When Ba3SrAu2O4I2 in Cm is calculated with r2SCAN meta-GGA, the ΔHf is -2.1 eV/atom.
We ran LDA (VWN) on InGeTe2 in R-3m (+0.5% uniaxial strain along [1-100]) and found that its electronic density of states near the Fermi level (within about 0.2 eV) is 0.442 states/eV per atom and its average Fermi velocity is 7.170 10⁵ m/s.